Computed values

Formula & Space group & Case & Theory & Remark & Result \\
\hline
MgGa8 & I4/mmm & - & SevenNet-l3i5 (machine-learned potential) & doubtful: it relaxed to a cell whose proportions differ from the given one's by over 8% & elastic constant C11 44.70 GPa; elastic constant C12 52.57 GPa; elastic constant C13 46.49 GPa; elastic constant C33 46.91 GPa; elastic constant C44 -2.99 GPa; highest zone-centre vibration of the computed cell 150.5 cm⁻¹ \\
Bi$_2$GaAlO$_8$ & Immm & - & r²SCAN & - & elastic Debye temperature 505.9 K \\
Ti$_2$Hf$_2$N$_3$(001) surface & C2/m & 10.1 Å thick layer & optB88-vdW & doubtful: it includes the strain energy of another functional's geometry & surface energy 2.3 J/m2 \\
AgCaAsO$_4$(100) surface & I$\bar{4}$ & 13.9 Å thick layer & GGA-PBEsol & - & mean distance to the nearest neighbour 1.860 Å; distance between the film's outermost nuclei 13.40 Å; shortest distance between two atoms 1.698 Å \\
IrTiSi & P31m & neutral Ti-on-Ir antisite, 27-atom simulation cell, with respect to the elemental phases & GGA-PBEsol & - & defect formation energy 0.9 eV \\
Al$_3$Ru$_4$B$_2$ & P4/mmm & neutral Al-on-B antisite, 36-atom simulation cell, with respect to the elemental phases & HSE & doubtful: it includes the strain energy of another functional's geometry & defect formation energy 1.4 eV \\
Cu$_{10}$ZrSr & Pmmm & Ag substituting for Cu (site 2 of 5), site fraction 1/20 & r²SCAN & - & substitution energy 0.0 eV \\
Co$_8$Ta(101) surface & I4/mmm & 9.6 Å thick layer & HSEsol & - & density of states within about 0.2 eV of the Fermi level 0.217 states/eV per atom; spin polarisation near the Fermi level -3.18 %; largest spin moment on one atom 2.167 μB \\
Cu$_2$Pt$_5$NiFe$_4$ & I4/mmm & - & GGA-PBEsol & - & theoretical band gap 0.0 eV \\
Ga$_4$RhLaGe$_2$ & P4/mmm & - & HSE & - & bulk modulus 93 GPa \\
SnRh$_6$Sb & Fm$\bar{3}$m & neutral missing Rh atom, 32-atom supercell & GGA-PBEsol & - & density of states within about 0.4 eV of the Fermi level 1.054 states/eV per atom \\
Ru$_6$Nb$_2$B & Fm$\bar{3}$m & - & HSE & doubtful: it includes the strain energy of another functional's geometry & energy of formation -0.4 eV/atom \\
AlIn$_2$Te$_4$ & I$\bar{4}$2m & Zn substituting for In, site fraction 1/8 & r²SCAN & - & substitution energy -0.6 eV \\
SrPtAs & - & (11-20) film, about 11 Å thick (on the ordered crystal's own axes) & r²SCAN & - & theoretical band gap 0.0 eV \\
GaZnCuS$_3$ & Cm & - & PET-OMat-S (machine-learned potential) & - & elastic Debye temperature 354.0 K \\
In$_4$S$_3$Se$_2$Te & Cm & As substituting for Se (site 1 of 2), site fraction 1/6 & HSE06+D3(BJ) & doubtful: it includes the strain energy of another functional's geometry & substitution energy 1.9 eV \\
Al$_5$N$_3$O$_3$ & Pmm2 & P substituting for O (2-fold site), site fraction 1/12 & AM05 & - & net spin moment of the cell 1 μB; largest spin moment on one atom 0.324 μB \\
Bi$_2$InPd$_6$ & - & (10$\bar{1}$0) surface slab, slab thickness of about 13 Å, indexed in the ordered cell, Pd atoms nearest the surface replaced with Ni & GGA-PBEsol & - & mean distance to the nearest neighbour 2.672 Å; height between the outermost atoms 11.12 Å; distance from a replaced site to the nearest atom of the rest of the film 2.595 Å \\
AuCuCs$_2$I$_6$ & I4/mmm & - & HSE & - & theoretical widest gap near the Fermi level 1.666 eV; theoretical gap between filled and empty levels 1.284 eV \\
Sc$_8$Si$_3$Te$_4$Se & R$\bar{3}$m & Bi substituting for Sc (next to 3 Si and 3 Te), site fraction 1/16 & r2SCAN+SOC & - & density of states within about 0.4 eV of the Fermi level 0.335 states/eV per atom \\
TaHf$_2$TiSe$_8$ & C2/m & Te substituting for Se (next to 1 Hf and 2 Ta), site fraction 1/24 & DFT-LDA & doubtful: it includes the strain energy of another functional's geometry & substitution energy 0.8 eV \\
Y2Pd6B & R-3m & (0001) surface, 9.3 Å film & DFT-LDA & - & density of states within about 0.2 eV of the Fermi level 0.385 states/eV per atom \\
Co2PtNi8 & C2/m & - & GGA-PBEsol & - & bulk modulus 237 GPa \\
NbTiZr$_2$N$_4$ & P4mm & Cl substituting for N (next to 4 Nb, 1 Ti and 1 Zr), site fraction 1/16 & r²SCAN & - & substitution energy 4.3 eV \\